First-principles data

Formula & Space group & Case & Method & Volume [Å³ per atom] \\
\hline
Sr3HfSnO7 & I4mm & +2.25% isotropic strain within the (001) plane & DFT (PBEsol) & 14.8 \\